Calculated properties

Formula & Symmetry & Method & Atomic volume [Å³/atom] \\
\hline
rhombohedral Zn3MgS4 & No. 160 & DFT-LDA & 20 \\